DFT results

| Crystal | Symmetry | Case | Method | Density of states within about 0.4 eV of the Fermi level [states/eV per atom] |
|---|---|---|---|---|
| monoclinic Hf3Ta2S2Se8 | No. 8 | -1% biaxial strain in the (010) plane | PBE | 0.323 |